First-principles data

SiC (space group P63mc), Sc on Si's site at the Si core of the basal 30° Shockley partial, 4H polytype, Burgers vector 1/3⟨1-100⟩, line along ⟨11-20⟩, glide plane (0001), core structure: glide set, with its core atoms paired along the line, one defect per 12.3 Å of line | r2SCAN | Sc nearest-neighbour distance at the dislocation core (q = -1): 2.14 Å | Löwdin charge on Sc at the dislocation core in charge state -1: 1.09 e | distance r from the core center, most stable site, charge state -1: 2.7 Å | excess Voronoi volume, in the undecorated dislocation core, of the lowest-energy site for defect charge -1: 4.3 %